| Crystal | Space group | System | Method | Result |
|---|---|---|---|---|
| AgSrTeF | P4/nmm | - | DFT-r2SCAN | density 6.24 g/cm³; energy above competing phases -20 meV/atom; cohesive energy 4.11 eV/atom |
| Mn3OsO6 | P1 | transition: Curie | PBE+U linear response | Curie-Weiss temperature by linear response -398 K; magnon bandwidth by linear response 192 meV |
| La3Ru4Sn4 | I-43m | - | DFT-r2SCAN | net magnetic moment 0.00 μB/atom |
| Br$_{6}$Cs$_{2}$GaNa | #225 | - | r2SCAN+rVV10 | volume 31.7 Å³/atom |
| KFeAsO4 | R-3 | - | r2SCAN+U | volume 15.4 Å³/atom |
| BaSrCo2O5 | Pmmm | - | r2SCAN+U | formation energy -2.04 eV/atom |
| AlLu$_{3}$O | #221 | - | DFT-PBE | net magnetic moment 0.00 μB/atom |
| iron dioxide | #205 | - | r2SCAN+U | formation energy -1.09 eV/atom |
| AgBiCs$_{2}$ | #63 | - | DFT-HSE06 | computed band gap 1.45 eV |
| manganous chloride | #60 | - | a study of an altermagnet's splitting in HSE06 (with r2SCAN+U's k-mesh correction) | mean altermagnetic splitting in HSE06 0.050 eV |
| As$_{2}$Mn$_{2}$Na | #139 | - | DFT-r2SCAN | computed band gap 0.00 eV |
| B$_{2}$Be$_{2}$Mn | #71 | ISPIN = 1 | DFT-r2SCAN | formation energy 0.11 eV/atom |